First-principles data

Crystal  Symmetry  System  Method  Remark  E_surf [J m-2]
AuScSi(1 0 0) slab  F-43m, cubic  -  r2SCAN  may be polar  1.75
Cl12K2Pt3Ti(0 0 1) slab  P-1, triclinic  -  r2SCAN  -  0.03
BiGaMg(02-21) slab  P3m1, trigonal  -  r2SCAN+rVV10  -  0.40
YRhSb  P63mc  (20-23) surface  r2SCAN  -  1.17
VCrAl  P-3m1  (10-12) surface  r2SCAN  -  2.20
InMo3F12  P21/c  (011) surface  r2SCAN  -  0.82
FO4Rh3(4 0 -1) slab  Cm, monoclinic  -  r2SCAN  may be polar  0.80
Co2CrGe  Fm-3m  (211) surface  r2SCAN+rVV10  -  2.78
B4F2MgO6(1 0 4) slab  P41212, tetragonal  -  r2SCAN+rVV10  -  0.87
Al2O5Si(1 0 0) slab  Cmc21, orthorhombic  -  r2SCAN  -  1.51
V3CoNi2Si3  Amm2  (102) surface  r2SCAN  -  2.34
AlMgO4Sc(10-14) slab  R3m, rhombohedral  -  r2SCAN  may be polar  1.66
Mn6NbV2(1 0 7) slab  I4/mmm, tetragonal  -  r2SCAN  -  2.03
C2Re3W(10-12) slab  P3m1, trigonal  -  r2SCAN  -  3.85
HNi3Sc(10-13) slab  P63/mmc, hexagonal  non-spin-polarized  r2SCAN  -  1.98
AgZnGaSe3  Cm  (010) surface  r2SCAN+rVV10  -  0.43
CuPtTa(2 1 0) slab  Pnma, orthorhombic  -  r2SCAN  -  1.95
Fe3LiO9Pt2(10-10) slab  P63/mcm, hexagonal  -  r2SCAN+U  -  1.44
BiOSSbSe(1 1 2) slab  P4/nmm, tetragonal  -  r2SCAN+rVV10  perhaps lowered by a distortion  0.28
AsO5Sb(2 2 -1) slab  C2/c, monoclinic  -  r2SCAN  -  1.03
BiF6RbTl(1 0 0) slab  P21/c, monoclinic  -  r2SCAN  -  0.16
CrPt(1 1 -1) slab  C2/m, monoclinic  -  r2SCAN  -  1.56
Cr2Ge2TiZr(1 0 2) slab  Pmc21, orthorhombic  -  r2SCAN  -  1.64
MgHg7Te8  R3m  (11-26) surface  r2SCAN+rVV10  -  0.33